DFT-LDA run on ordered In0.25Ga0.75Se [P3m1, trigonal], neutral vacancy on the Se sublattice (site 4 of 4), 32-atom simulation cell, with respect to the elemental phases finished: defect formation enthalpy ΔHf = 1.84 eV
GGA-PBEsol run on InGaMgO4 [R3m, rhombohedral], neutral In on the Ga site, 28-atom simulation cell, with respect to the elemental phases finished: defect formation enthalpy ΔHf = 1.42 eV
GGA-PBEsol run on Mg2Y Laves phase, neutral vacancy on the Mg sublattice (site 1 of 2), 36-atom supercell, Y-rich conditions finished: defect formation enthalpy ΔHf = 1.16 eV
r²SCAN run on monoclinic ZrO2 [P21/c], neutral Li interstitial, 24-atom cell, Zr-rich finished: defect formation enthalpy ΔHf = 1.03 eV
GGA-PBEsol run on Sn2Si3Ge5 [Cm], neutral Si vacancy (site 1 of 2), 30-atom cell, from the pure elements (remark: doubtful) finished: defect formation enthalpy ΔHf = 1.86 eV
r²SCAN run on ordered BaZr0.5Ti0.5O3 [Fm-3m, cubic], neutral vacancy on the Zr sublattice, 40-atom simulation cell, with respect to the elemental phases finished: defect formation enthalpy ΔHf = 16.54 eV
GGA-PBE run on BaSr2P2O8 [R-3m, rhombohedral], neutral vacancy on the Sr sublattice, 26-atom simulation cell, with respect to the elemental phases finished: defect formation enthalpy ΔHf = 9.11 eV
GGA-PBEsol run on Sr2MnO4 [I4/mmm], neutral O vacancy (next to 1 Mn), 28-atom cell, from the pure elements finished: defect formation enthalpy ΔHf = 4.07 eV
DFT-LDA run on ordered W0.5Mo0.5Se2 [P-6m2, hexagonal], neutral vacancy on the Mo sublattice, 24-atom simulation cell, with respect to the elemental phases (remark: doubtful: it includes the strain energy of another functional's geometry) finished: defect formation enthalpy ΔHf = 5.18 eV
PBE+D3(BJ) run on rhombohedral Sb2Se3, neutral Sb on the Se site (6-fold site), 35-atom supercell, Se-rich conditions finished: defect formation enthalpy ΔHf = 1.99 eV
r²SCAN run on ordered NiGe0.5Si0.5 [P21/m, monoclinic], neutral Ni on the Ge site, 32-atom simulation cell, with respect to the elemental phases (remark: doubtful: it includes the strain energy of another functional's geometry) finished: defect formation enthalpy ΔHf = 1.34 eV
MACE-MPA-0+D3(BJ) (machine-learned potential) run on SrCaSTe [R3m], neutral S-on-Te antisite, 28-atom cell, from the pure elements finished: defect formation enthalpy ΔHf = -0.97 eV
GGA-PBEsol run on BaAuInAs2 [P3m1, trigonal], neutral Au on the As site (3-fold site), 30-atom simulation cell, with respect to the elemental phases finished: defect formation enthalpy ΔHf = 0.63 eV
AM05 run on TiVO3 [R3c], neutral Ti-on-V antisite, 40-atom cell, from the pure elements (remark: not the ground state; doubtful: it includes the strain energy of another functional's geometry) finished: defect formation enthalpy ΔHf = -2.01 eV
r²SCAN run on rhombohedral BiFeO3, neutral vacancy on the Fe sublattice, 30-atom simulation cell, with respect to the elemental phases finished: defect formation enthalpy ΔHf = 5.34 eV
GGA-PBE run on PbGe [F-43m], neutral Ge vacancy, 32-atom cell, Pb-rich finished: defect formation enthalpy ΔHf = 1.18 eV
SevenNet-0 (machine-learned potential) run on ordered In0.5Al1.5O3 [R3, rhombohedral], neutral vacancy on the In sublattice, 40-atom simulation cell, with respect to the elemental phases finished: defect formation enthalpy ΔHf = 6.67 eV
r²SCAN run on ordered Hf0.5Ti0.5O2 [Pmc21, orthorhombic], neutral vacancy on the Ti sublattice, 24-atom simulation cell, with respect to the elemental phases finished: defect formation enthalpy ΔHf = 16.40 eV
DFT-LDA run on Si2CGe [P63mc], neutral Si vacancy (3-fold site), 32-atom cell, from the pure elements finished: defect formation enthalpy ΔHf = -0.42 eV
vdW-DF-cx run on In2AlN2P [Cm], neutral In vacancy (site 3 of 4), 36-atom cell, from the pure elements (remark: doubtful: it includes the strain energy of another functional's geometry) finished: defect formation enthalpy ΔHf = 3.75 eV
PET-OMat-S (machine-learned potential) run on quaternary Heusler MnFeCoSi, neutral Co on the Si site, 32-atom simulation cell, with respect to the elemental phases finished: defect formation enthalpy ΔHf = 1.83 eV
r2SCAN+D3(BJ)-ATM run on Ag10SbPS8 [Cm], neutral Cu interstitial, 40-atom cell, from the pure elements (remark: doubtful: it includes the strain energy of another functional's geometry) finished: defect formation enthalpy ΔHf = 1.01 eV
revPBE run on Al3N2P [P3m1, trigonal], neutral H interstitial, 24-atom simulation cell, with respect to the elemental phases (remark: doubtful: it includes the strain energy of another functional's geometry) finished: defect formation enthalpy ΔHf = 0.32 eV
GGA-PBE run on PdTe2 [Pa-3, cubic], neutral vacancy on the Pd sublattice, 24-atom supercell, Te-rich conditions (remark: doubtful) finished: defect formation enthalpy ΔHf = 0.21 eV